DFT results

Calculations on orthorhombic Rh6MnMg5 (#65) with DFT (r2SCAN) yield a ρ × λ (worst axis) of 14.6 ×10⁻¹⁶ Ω m².
Calculations on monoclinic ordered Sc2Hf0.5Zr0.5 (#15) with DFT (r2SCAN) yield a ρ × λ (worst axis) of 34.6 ×10⁻¹⁶ Ω m² and a spin polarization P of the electric current of -3 %.
Calculations on tetragonal Sn2ZnLa5 (#140) with DFT (r2SCAN) yield a ρ × λ (worst axis) of 36.1 ×10⁻¹⁶ Ω m² and a spin polarization P of the electric current of 2 %.
With DFT (r2SCAN), we obtain for tetragonal AuAgSc2 (#123) a ρ × λ (worst axis) of 10.3 ×10⁻¹⁶ Ω m².
Calculations on rhombohedral PaCe3Sr4N8 (#166) with DFT (r2SCAN) yield a ρ × λ (worst axis) of 120 ×10⁻¹⁶ Ω m² and a spin polarization P of the electric current of 80 %.
With DFT (r2SCAN), we obtain for SrScSi4 (Pbam) a ρ × λ (worst axis) of 35.6 ×10⁻¹⁶ Ω m².
Calculations on tetragonal ScGdSb (#129) with r2SCAN+rVV10 yield a ρ × λ (worst axis) of 321 ×10⁻¹⁶ Ω m² and a spin polarization P of the electric current of 17 %.
Calculations on hexagonal InTa4GeC2 (#187) with DFT (r2SCAN) yield a ρ × λ (worst axis) of 39.5 ×10⁻¹⁶ Ω m².
With r2SCAN+rVV10, we obtain for trigonal Pd2Rh2Sr3Sb4 (#164) a ρ × λ (worst axis) of 744 ×10⁻¹⁶ Ω m².
With DFT (r2SCAN), we obtain for tetragonal SnIrBaGe2 (#107) a ρ × λ (worst axis) of 24.8 ×10⁻¹⁶ Ω m².
Calculations on orthorhombic ordered Hf1.5Ti1.5In (#71) with DFT (r2SCAN) yield a ρ × λ (worst axis) of 33.6 ×10⁻¹⁶ Ω m².
With DFT (r2SCAN), we obtain for monoclinic ZnAg5Mg6 (#10) a ρ × λ (worst axis) of 11.4 ×10⁻¹⁶ Ω m².
With DFT (r2SCAN), we obtain for tetragonal In3ZnTi4 (#123) a ρ × λ (worst axis) of 124 ×10⁻¹⁶ Ω m².
With DFT (r2SCAN), we obtain for monoclinic Zn2Ba (#15) a ρ × λ (worst axis) of 26.3 ×10⁻¹⁶ Ω m².
With DFT (r2SCAN), we obtain for Cu2GaTeSe2 (Cc) a ρ × λ (worst axis) of 35.5 ×10⁻¹⁶ Ω m².
Calculations on Sc4SnC2Te (P-6m2) with DFT (r2SCAN) yield a ρ × λ (worst axis) of 241 ×10⁻¹⁶ Ω m².